DFT results

When aqueous [Pd(C2HO4)(H2O)3]⁺ (square planar, singlet, ligand bound by 1 carboxyl O, protonated at carboxyl O; ligand, in any protonation state: oxalate) is calculated with B3LYP-D4/C-PCM with 12 explicit outer waters, the average Pd–O(carboxyl) bond length is 1.994 Å, the average Pd–OH₂ bond length is 2.047 Å, the number of hydrogen bonds donated to outer-sphere water molecules is 6 and the number of H-bonds accepted from outer-shell waters is 3.